Computed values

Crystal	Space group	Case	Method	Result	lab value
MoWTa	P3m1	-	GGA-PBEsol	calculated band gap E_g 0.0 eV	-
silicon carbide	R3m	(112̄0) slab, thickness t = 7.7 Å	SevenNet-0+D3(BJ) (machine-learned potential)	specific surface energy 2.2 J m-2	SiC (phase not stated): mean surface energy = 2.8 J/m² (ceramic)